Gd2GeSi (Amm2), +0.8% biaxial strain in the (001) plane
functional: GGA-PBEsol
net moment: 3.61 μB/atom

InN2Sc (C2/m, no. 12), -0.5% biaxial strain in the (001) plane
functional: GGA-PBEsol
mean electron mass: 0.43 m_e

B2 RuV (Pm-3m, no. 221)
functional: LAK
density of states within about 0.2 eV of the Fermi level: 1.490 states/eV per atom
mean Fermi velocity: 3.088 10⁵ m/s

Fe7W (Im-3m, no. 229), +1.5% shear strain between [110] and [001]
functional: GGA-PBEsol
net moment: 1.73 μB/atom